Compound & Space group & Functional & Calculated minimum direct band gap [eV] \\
\hline
trigonal MgSn2F6 & P3m1, #156 & HSE06 & 5.35 \\